First-principles data

We ran PBEsol on r²SCAN+rVV10 geometries on a free-standing (100) film of 6 cation layers cut from polar orthorhombic (Pca21) Hf0.5Zr0.5O2 (polar axis c, Hf and Zr in alternate planes, 1×2 cell, bare, doped with 1 Y for Hf and 1 interstitial H per 51 Å² cell, dopants in the middle layers) (remark: not checked against measurements; the doped film is only metastable) and found that its Y substitution energy, bixbyite Y2O3 and H2O in, monoclinic HfO2 out is 0.193 eV per Y.